Calculated properties

fluorinated (111) surface of cubic bixbyite Y2O3 with 3.1 bridging F atoms per nm², surface O atom (bonded to H and 3 Y; 0.5 Å below the adsorbate-free surface's top heavy atom) beside reacted acetic acid (split into C2H3O2 (on Y) and H (on O)), coverage 0.52 per nm² / r2SCAN+rVV10 (remark: other products may be lower) / bond distance R(O–H): 0.96 Å / smallest bond length d(O–Y): 2.34 Å / longest O-Y bond distance: 2.46 Å
non-crystalline SiO2 carrying 4.1 OH per nm² of surface, surface O atom (bonded to H and Si, and to Al of the adsorbate; donating an H bond to O; 0.9 Å below the adsorbate-free surface's top heavy atom) beside the adsorbed product of the step O-H* + AlMe2(OiPr) → O-AlMe(OiPr)* + CH4, coverage 0.69 per nm² / r2SCAN+rVV10 (remark: one small patch, and a learned potential made the glass; the surface is metastable, as it has a lower form; the product may have lower forms) / bond distance R(O–H): 0.99 Å / bond distance R(O–Si): 1.67 Å / distance from surface O to the bonded Al atom of the adsorbate: 1.90 Å / H-to-acceptor separation in the H bond donated to oxygen: 1.80 Å
hydroxyl-terminated wurtzite ZnO(0001) with bridging OH at a surface density of 5.6 nm⁻², surface O atom (bonded to H and Zn, and to O of the adsorbate; donating an H bond to O; 0.5 Å above the adsorbate-free surface's top heavy atom) beside adsorbed atomic O, coverage 0.92 per nm² / r2SCAN+rVV10 (remark: the slab has an unscreened polarization field; a bond of the surface opens) / bond distance R(O–H): 1.04 Å / bond distance R(O–Zn): 2.06 Å / O–O bond length to the adsorbate: 1.48 Å / H-to-acceptor separation in the H bond donated to oxygen: 1.50 Å
hydroxylated monoclinic ZrO2(001), with 7.5 bridging OH per nm², O atom (in C4H13HfN2O; bonded to H and Hf, and to Zr of the surface) of the adsorbed product of the step O-Hf(NMe2)3* + H2O → O-Hf(NMe2)2(OH)* + HNMe2 (earlier: Hf(NMe2)4 binds at O-H and loses NMe2 as HNMe2), coverage 0.93 per nm² / r2SCAN+rVV10 (remark: the product may have lower forms) / bond distance R(O–H): 0.96 Å / bond distance R(O–Hf): 2.08 Å / O(adsorbate)-Zr(surface) bond distance: 2.25 Å / z coordinate relative to the highest non-hydrogen atom of the slab without adsorbate: 0.9 Å
amorphous Al2O3 with 7.2 OH per nm², surface O atom (bonded to H and 2 Al, and to Zr of the adsorbate; donating an H bond to O; 1.2 Å below the adsorbate-free surface's top heavy atom) beside intact adsorbed Zr(NMe2)4, coverage 0.45 per nm² / r2SCAN+rVV10 (remark: one small patch, and a learned potential made the glass; the surface is metastable, as it has a lower form; at best metastable, as a reacted form is lower) / bond distance R(O–H): 1.00 Å / smallest bond length d(O–Al): 1.91 Å / longest O-Al bond distance: 1.97 Å / distance from surface O to the bonded Zr atom of the adsorbate: 2.55 Å / H-to-acceptor separation in the H bond donated to oxygen: 1.69 Å
zinc-blende gallium(III) phosphide (F-43m, no. 216), defect pair of an interstitial H atom and an O-for-P substitution (H_i–O_P), charge +2, Cs symmetry / HSE06 at r2SCAN's lattice / O–H bond length at the defect (64-site supercell, single k-point): 0.969 Å
bare MgO(100), O atom (bonded to H and C, and to Mg of the surface; donating an H bond to O) of intact adsorbed hexafluoroacetylacetone (enol), coverage 0.71 per nm² / r2SCAN+rVV10 (remark: at best metastable, as a reacted form is lower; a bond of the surface opens) / bond distance R(O–H): 1.07 Å / bond distance R(O–C): 1.39 Å / O(adsorbate)-Mg(surface) bond distance: 2.08 Å / H-to-acceptor separation in the H bond donated to oxygen: 1.39 Å / z coordinate relative to the highest non-hydrogen atom of the slab without adsorbate: 2.1 Å
hydroxyl-covered monoclinic HfO2(001) with a bridging OH density of 7.6 × 10¹⁴ cm⁻², surface O atom (bonded to H and 2 Hf; accepting an H bond from O, donating an H bond to O; 0.2 Å below the adsorbate-free surface's top heavy atom) beside reacted hexafluoroacetylacetone (enol) (split into C5HF6O2 (on Hf) and H (on O)), coverage 0.95 per nm² / r2SCAN+rVV10 (remark: other products may be lower) / bond distance R(O–H): 0.99 Å / smallest bond length d(O–Hf): 2.13 Å / longest O-Hf bond distance: 2.14 Å / accepted H-bond length (H···acceptor, O donor): 1.77 Å / H-to-acceptor separation in the H bond donated to oxygen: 1.66 Å
AlN(0001) with 3/4 ML of F (1 ML = one per top-layer Al atom), O atom (bonded to H and C, and to Al of the surface; donating an H bond to F) of intact adsorbed MeOH, coverage 1.00 per nm² / r2SCAN+rVV10 (remark: the slab has an unscreened polarization field; a bond of the surface opens) / bond distance R(O–H): 0.99 Å / bond distance R(O–C): 1.46 Å / O(adsorbate)-Al(surface) bond distance: 1.84 Å / H-to-acceptor separation in the H bond donated to fluorine: 1.63 Å / z coordinate relative to the highest non-hydrogen atom of the slab without adsorbate: 0.1 Å
bare W(110), O atom (bonded to 2 H, and to W of the surface) of intact adsorbed H2O, coverage 0.88 per nm² / r2SCAN+rVV10 / bond distance R(O–H): 0.97 Å / O(adsorbate)-W(surface) bond distance: 2.26 Å / z coordinate relative to the highest non-hydrogen atom of the slab without adsorbate: 2.4 Å
hydroxyl-terminated beta-Ga2O3 (010) surface carrying 5.8 OH/nm² at terminal sites and 5.8 OH/nm² at bridging sites, surface O atom (bonded to H and Ga, and to Ga of the adsorbate; donating an H bond to O; 0.5 Å below the adsorbate-free surface's top heavy atom; one of 2 alike) beside the adsorbed product of the step O-H* + O-GaEt2* → (O)2GaEt* + C2H6 (earlier: GaEt3 binds at O-H and loses Et as C2H6), coverage 0.73 per nm² / r2SCAN+rVV10 (remark: the product may have lower forms) / bond distance R(O–H): 0.97 Å / bond distance R(O–Ga): 1.90 Å / distance from surface O to the bonded Ga atom of the adsorbate: 2.02 Å / H-to-acceptor separation in the H bond donated to oxygen: 1.94 Å
non-crystalline Ta2O5 carrying 4.7 OH per nm² of surface, O atom (in C2H6AlO; bonded to H and Al) of the adsorbed product of the step O-AlEt2* + H2O → O-AlEt(OH)* + C2H6 (earlier: AlEt3 monomer binds at O-H and loses Et as C2H6), coverage 0.79 per nm² / r2SCAN+rVV10 (remark: one small patch, and a learned potential made the glass; the surface is metastable, as it has a lower form; the product may have lower forms) / bond distance R(O–H): 0.96 Å / bond distance R(O–Al): 1.72 Å / z coordinate relative to the highest non-hydrogen atom of the slab without adsorbate: -0.1 Å